{"formula": "Zr2Co2In(100)", "sg": "P4/mbm, no. 127", "xc": "r2SCAN meta-GGA", "surface energy per unit area [J m-2]": 1.9}